Calculated properties

Compound; Case; Method; Remark; Initial-state part of the Ti 2p3/2 shift (relative to the substrate's own line) [eV]
hydroxylated anatase TiO2(001) surface (4.7 terminal OH/nm²); "surface Ti atom (bonded to 6 O; 1.5 Å below the adsorbate-free surface's top heavy atom) beside intact adsorbed trisilylamine, 0.78 nm⁻² coverage"; r2SCAN ΔSCF on r2SCAN+rVV10 geometries; "its lab check passed, but had no case like this; the real surface's full reconstruction is left out; less sure for a transition metal in a compound"; -0.33